Compound & Symmetry & System & Functional & Remark & Result \\
\hline
alpha-quartz silicon(IV) oxide & P3$_{2}$21 & substitutional Sn impurity at the Si site paired with a substitutional N impurity at the O site, energetically preferred configuration in each charge state & r²SCAN & the supercell may bias an open shell's anisotropy; not checked against measurements & slope of the defect formation energy versus biaxial strain in the (001) plane (tensile positive) for charge state 0 -68 meV/%; strain derivative of the defect formation energy for uniaxial stress along [100] (tensile strain positive), charge state 0, minimum over defect orientations -58 meV/%; highest slope of formation energy vs. tensile strain among defect orientations, uniaxial stress along [100], charge 0 8 meV/% \\
corundum (aluminum(III) oxide) & - & substitutional N impurity at the O site paired with a substitutional Hf impurity at the Al site, energetically preferred configuration in each charge state & DD-r²SCAN & the supercell may bias an open shell's anisotropy; not checked against measurements & dE_f/dε_∥ ((001) biaxial strain, tension positive, charge state -1, E$_{F}$ = E$_{VBM}$) -547 meV/%; dE_f/dε for uniaxial stress ∥ [100] (ε > 0 in tension, q = -1, E$_{F}$ = E$_{VBM}$, min. over orientations) -214 meV/%; max. dE_f/dε over orientations (uniaxial stress ∥ [100], tensile ε > 0, q = -1, E$_{F}$ = E$_{VBM}$) -158 meV/% \\
monoclinic hafnium(IV) oxide & P2$_{1}$/c & N interstitial defect paired with a substitutional Sn impurity at the Hf site, energetically preferred configuration in each charge state & r²SCAN & the supercell may bias an open shell's anisotropy; not checked against measurements & slope of the defect formation energy versus biaxial strain in the (001) plane (tensile positive) for charge state 0 -152 meV/%; dE_f/dε (uniaxial stress ∥ [100], tensile ε > 0, q = 0) 35 meV/% \\